Calculated properties

orthorhombic Ca2ZrS4 in Pbam was studied in r²SCAN, where its pressure coefficient of the band gap dE_g/dP equals -39.7 meV/GPa, its calculated hydrostatic deformation potential of the gap (dE_g/dlnV) equals 2.46 eV, its calculated derivative of the smallest direct gap with respect to ln V equals 2.46 eV and its bulk modulus equals 61.9 GPa.
Within r²SCAN, tetragonal MgPd12Bi3 in P4/mmm (remark: metallic, and in good metals electrons carry most of the heat) is found to have a bulk/shear modulus ratio of 3.09, a longitudinal acoustic velocity of 4.13 km s⁻¹, a shear wave velocity of 1.96 km s⁻¹, an average acoustic velocity of 2.21 km s⁻¹, a Debye characteristic temperature of 257 K and a minimum lattice thermal conductivity of 0.69 W m⁻¹ K⁻¹.